V2CdMg2O8 [No. 14] / r2SCAN meta-GGA / density 3.47 g/cm³ / energy above competing phases 27 meV/atom / cohesive energy 5.36 eV/atom
Au2TeI6 [No. 15] / r2SCAN+rVV10 / density 6.10 g/cm³ / energy above competing phases 51 meV/atom / cohesive energy 2.13 eV/atom
BaGeSe2 [Cc] / r2SCAN+rVV10 / density 5.18 g/cm³ / energy above competing phases 131 meV/atom / cohesive energy 4.20 eV/atom
Al2Ag2Te3S [No. 5] / r2SCAN+rVV10 / density 5.14 g/cm³ / energy above competing phases 37 meV/atom / cohesive energy 3.55 eV/atom
Rh2Te [No. 225] / DFT (PBEsol) / density 10.39 g/cm³ / energy above competing phases 90 meV/atom / states at Fermi level 0.82 per eV per atom
germanium phosphide (GeP) [No. 84] / r2SCAN meta-GGA / density 3.71 g/cm³ / energy above competing phases 62 meV/atom / cohesive energy 3.60 eV/atom [expt.: GeP (tetragonal high-pressure phase (distorted NaCl), quenched, I4mm): density 4.9 g/cm³ (X-ray density)]
Hf2CSe MAX phase / r2SCAN meta-GGA / density 11.73 g/cm³ / energy above competing phases -99 meV/atom / cohesive energy 7.02 eV/atom / states at Fermi level 0.15 per eV per atom
Ca3YO4 [R-3m] / r2SCAN meta-GGA / density 4.12 g/cm³ / energy above competing phases 58 meV/atom / cohesive energy 5.88 eV/atom / states at Fermi level 0.12 per eV per atom
AlCrZr12N16 [P4/mmm] / r2SCAN meta-GGA / density 6.35 g/cm³ / energy above competing phases 25 meV/atom / cohesive energy 6.83 eV/atom / states at Fermi level 0.15 per eV per atom
boron monosulfide (BS) [No. 12] / r2SCAN meta-GGA / density 2.57 g/cm³ / energy above competing phases 48 meV/atom / cohesive energy 5.00 eV/atom
Sc3C2 [No. 164] / r2SCAN+D4 / density 3.21 g/cm³ / states at Fermi level 0.343 per eV per atom
IrBa2H5 [No. 107] / r2SCAN meta-GGA / density 5.98 g/cm³ / cohesive energy 3.53 eV/atom